Calculations on Ag4TeSe5 (space group I4/m) with LAK yield a volume of 24.0 Å³ per atom.
Calculations on a neutral In_Ba center (18-fold site) in Ba3In5 (space group P63/mmc) (simulation box of 32 atoms) with HSE06 yield a density of states within about 0.4 eV of the Fermi level of 0.459 states/eV per atom.
With PBEsol, we obtain for a neutral V_O center (next to 1 Sc and 1 Ta) in K3ScTa2O9 (space group P-3m1) (relative to the pure elements, supercell of 30 atoms) a formation energy of -0.26 eV.
Calculations on Mn8Si (space group I4/mmm) with r²SCAN yield a formation energy of 0.33 eV per atom.
With r2SCAN+SOC, we obtain for a Ge_Si center in Al5Si (space group P31m) (on 1 of 12 sublattice sites) a density of states within about 0.4 eV of the Fermi level of 0.400 states/eV per atom.
With PBEsol, we obtain for a P_Se center (next to 1 Rh and 2 Sb) in a sheet of RhSbSe4 (on 1 of 24 sublattice sites) a substitution energy of 1.40 eV.
Calculations on the (010) surface of Ag2TeS2Se (space group Cmc21) (12.6 Å film) with optB88-vdW yield an ionization potential of 5.70 eV.
With r²SCAN, we obtain for a neutral N_i center in Ta8W (space group I4/mmm) (simulation box of 27 atoms) a largest shift of a host atom of 0.365 Å.
With v2-sregTM, we obtain for Mo3ReS6Se2 (space group Imm2) a density of states within about 0.4 eV of the Fermi level of 0.278 states/eV per atom.
Calculations on a neutral O interstitial in Ir2ZnGa (space group P4/mmm) (32-atom cell) with GAM yield a density of states within about 0.4 eV of the Fermi level of 0.351 states/eV per atom.
With r2SCAN+SOC, we obtain for a neutral V_Sr center in Sr2ZnGa4Al3 (space group P-4m2) (simulation box of 30 atoms) a density of states within about 0.4 eV of the Fermi level of 0.301 states/eV per atom.
Calculations on a P_Ge center in SnGeSi6 (space group Pmm2) (on 1 of 4 sublattice sites) with r²SCAN yield a lattice constant a of 3.945 Å, a lattice constant b of 3.984 Å, a lattice constant c of 11.10 Å, a mean distance from the doped site to its 4 nearest neighbours of 2.359 Å and a change in volume per atom of -1.071 %.